Computed values

r2SCAN with semicore states gives a Ga atom (bonded to 4 O at 1.79 to 1.89 Å) in non-crystalline In-Ga oxide of metal composition In:Ga = 1:2 (quenched structure 8, no defects) (remark: such values missed their lab check; a learned potential made the glass) a ⁷¹Ga quadrupolar coupling constant C_Q of -15.8 MHz. r2SCAN with semicore states gives a Ga atom (bonded to 4 O at 1.82 to 1.90 Å) (the lower in coupling of 2 such) in a-InGaZnO (In:Ga:Zn = 1:2:1) (quenched structure 6, no defects) (remark: such values missed their lab check; a learned potential made the glass) a ⁷¹Ga quadrupolar coupling constant C_Q of 14.9 MHz. LAK on r2SCAN geometries gives a Ga atom (bonded to 5 O; 2.48 Å from the defect) at interstitial H (charge -1; as a hydroxyl; nearest metals Zn at 2.4 Å, Ga at 2.5 Å, In at 2.6 Å, Zn at 2.7 Å and Zn at 2.7 Å) in amorphous In-Ga-Zn oxide (In:Ga:Zn = 1:4:1) (remark: such values missed their lab check; a learned potential made the glass; it may ionize in a larger cell; metals trap two of the electrons, and in HSE06 such forms are almost never as stable as charge +1) a ⁷¹Ga quadrupolar coupling constant C_Q of -25.6 MHz. LAK on r2SCAN geometries gives a Ga atom (bonded to 5 O at 1.85 to 2.04 Å) in amorphous In-Ga oxide (In:Ga = 1:5) (defect-free, quenched sample 3) (remark: such values missed their lab check; a learned potential made the glass) a ⁷¹Ga quadrupolar coupling constant C_Q of 12.3 MHz. LAK on r2SCAN geometries predicts that a Ga atom (bonded to 4 O; to 5 O without the defect; 2.06 Å from the defect) at an O vacancy with one H 2.9 Å away (charge -1; as H on metal; the missing O was bonded to 3 Ga; the metals nearest to the vacant site are Ga at 1.5 Å, Ga at 1.6 Å, Ga at 2.1 Å, Ga at 3.1 Å and Ga at 3.5 Å) in non-crystalline Ga-Zn oxide of metal composition Ga:Zn = 5:1 (remark: such values missed their lab check; a learned potential made the glass; metals trap two of the electrons) has a ⁷¹Ga quadrupolar coupling constant C_Q of -24.1 MHz. HSE06 on r2SCAN geometries predicts that a Ga atom (neighbours O at 1.82, 1.84 and 1.88 Å; H at 1.58 Å; nearest metal Zn at 2.90 Å; 1.58 Å from the defect) at an O vacancy with one H 4.1 Å away (charge -1; as H on metal; the missing O was bonded to 2 Ga and 1 Zn; the metals nearest to the vacant site are Zn at 1.3 Å, Ga at 1.4 Å, Ga at 2.5 Å, Ga at 3.3 Å and Ga at 3.7 Å) in non-crystalline Ga-Zn oxide of metal composition Ga:Zn = 2:1 (remark: such values missed their lab check; a learned potential made the glass; metals trap two of the electrons; includes a lasting rearrangement of the glass) has a ⁷¹Ga quadrupolar coupling constant C_Q of 10.8 MHz and an EFG asymmetry parameter η of 0.72. LAK on r2SCAN geometries gives a Ga atom (bonded to 5 O at 1.87 to 2.02 Å) in amorphous In-Ga oxide (In:Ga = 1:1) (defect-free, quenched sample 8) (remark: such values missed their lab check; a learned potential made the glass) a ⁷¹Ga quadrupolar coupling constant C_Q of 15.6 MHz. DFT (r2SCAN) gives a Ga atom (bonded to 5 O; 1.99 Å from the defect) at an O vacancy (charge +2; the missing O was bonded to 3 Ga; nearest metals Ga at 1.4 Å, Ga at 2.0 Å, Ga at 2.3 Å, Ga at 2.7 Å and Ga at 3.3 Å) in amorphous Ga₂O₃ (a-Ga₂O₃) (remark: such values missed their lab check; a learned potential made the glass) a ⁷¹Ga quadrupolar coupling constant C_Q of -16.2 MHz and an EFG asymmetry parameter η of 0.67. LAK on r2SCAN geometries gives a Ga atom (bonded to 4 O; 3.86 Å from the defect) at interstitial H (charge -1; as H on metal; nearest metals Zn at 1.6 Å, Zn at 1.6 Å, Ga at 2.7 Å, Ga at 3.0 Å and Ga at 3.4 Å) in non-crystalline Ga-Zn oxide of metal composition Ga:Zn = 1:1 (remark: such values missed their lab check; a learned potential made the glass; usually not the lowest form at this charge; includes a lasting rearrangement of the glass) a ⁷¹Ga quadrupolar coupling constant C_Q of 8.0 MHz.